| compound | symmetry | system | functional | distance between the C-C neighbours that the load stretches most (at 17.5% shear strain) [Å] | distance between the C-C neighbours that the load stretches most (at 21% shear strain) [Å] | distance between the C-C neighbours that the load stretches most (at 24.5% shear strain) [Å] | distance between the C-C neighbours that the load stretches most (at 28% shear strain) [Å] | distance between the C-C neighbours that the load stretches most (at 29% shear strain) [Å] | distance between the C-C neighbours that the load stretches most (at 29.8% shear strain) [Å] |
|---|---|---|---|---|---|---|---|---|---|
| C | Fd-3m | under (111)[1-10] shear, all other stress components relaxed | DFT-r2SCAN | 1.579 | 1.596 | 1.619 | 1.648 | 1.672 | 1.688 |